When hexagonal Sn$_{2}$InAu in P$\bar{6}$m2 is calculated with LAK, the N(E) within ~0.4 eV of E$_{F}$ is 0.420 states/eV per atom.

When a neutral vacancy on the Ag sublattice (V$_\text{Ag}$) in cubic AgTa$_{3}$ in Pm$\bar{3}$n (32-atom cell) is calculated with PBEsol, the N(E) within ~0.4 eV of E$_{F}$ is 1.073 states/eV per atom.

We ran PBE on monoclinic ordered Hf$_{0.125}$Zr$_{0.875}$N in C2/m and found that its N(E) within ~0.4 eV of E$_{F}$ is 0.326 states/eV per atom.

We ran PBE on PdCuSi3Ge in R3m and found that its N(E) within ~0.4 eV of E$_{F}$ is 0.325 states/eV per atom.

When C-site S (S$_\text{C}$) in rhombohedral Zr$_{3}$CN in R3c (12.5% S) is calculated with LDA, the N(E) within ~0.4 eV of E$_{F}$ is 0.583 states/eV per atom.

We ran PBEsol on a neutral N-on-C antisite (N$_\text{C}$) in monoclinic Ti$_{3}$CN$_{2}$ in C2/m (30-atom cell) and found that its N(E) within ~0.4 eV of E$_{F}$ is 0.354 states/eV per atom.

When monoclinic Ni$_{4}$Ti$_{4}$GeSi$_{3}$ in Pm is calculated with LDA (VWN) (remark: doubtful: the average over energy may be far from the value at the Fermi level itself, and can even change the other way), the N(E) within ~0.4 eV of E$_{F}$ is 0.539 states/eV per atom.

When W substituting for Nb in TaNbCN in Pmm2 (1 in 8) is calculated with r2SCAN, the N(E) within ~0.4 eV of E$_{F}$ is 0.470 states/eV per atom.

When a neutral N interstitial (N$_\text{i}$) in hexagonal ordered W$_{0.5}$Mo$_{0.5}$Ru$_{3}$ in P$\bar{6}$m2 (24-atom cell) is calculated with r2SCAN, the N(E) within ~0.4 eV of E$_{F}$ is 0.724 states/eV per atom.

We ran LDA (VWN) on orthorhombic AgCuMg in Imma and found that its N(E) within ~0.4 eV of E$_{F}$ is 0.377 states/eV per atom.

We ran PBEsol on Ru4Pb4O13 in I-4m2 and found that its N(E) within ~0.4 eV of E$_{F}$ is 0.538 states/eV per atom.

We ran r2SCAN on O-site N (N$_\text{O}$) (next to 2 W) in orthorhombic WRuO$_{5}$ in Amm2 (under +0.75% of biaxial strain in the (100) plane (on the ordered crystal's own axes), 10% N) and found that its N(E) within ~0.4 eV of E$_{F}$ is 0.257 states/eV per atom.